DFT results

Formula  System  Functional  Remark  Number of contacts from film Hf to electrode Ru, normalized by interface area [per nm²]  Length of the shortest contact between hafnium in the film and ruthenium in the electrode [Å]  Interatomic distance averaged over Hf(film)···Ru(electrode) contacts [Å]
shorted capacitor of tetragonal (P42/nmc) HfO2 (100) between O-ended RuO2(100) electrodes  8 cation planes thick, clamped to the polar phase's lattice, pseudocubic indices, fourfold axis in the plane along the polar phase's long axis, rutile RuO2 strained to fit the film, abrupt single-domain model, at the wider of its two interfaces  r²SCAN+rVV10  not checked against measurements; the film's middle turned polar; an electrode reconstructed; the film reconstructed here  19.1  2.88  3.47